Computed values

## a-InGaZnO4, O atom (neighbours Ga at 1.85 Å (which has 4 O), In at 2.19 Å (6 O), In at 2.23 Å (6 O), In at 2.63 Å (6 O); 3.93 Å from the defect) at an O vacancy (charge +2; the missing O was bonded to 2 Ga and 1 Zn; nearest metals Ga at 2.3 Å, Zn at 2.4 Å, Ga at 2.4 Å, Ga at 3.1 Å and In at 3.5 Å)
r2SCAN with a full core hole results
remark: such values missed their lab check; a learned potential made the glass
chemical shift of the O K absorption edge onset vs. the same atom with the defect absent: 0.41 eV
O K-edge XAS spectral centroid relative to that of the same atom in the absence of the defect: -0.14 eV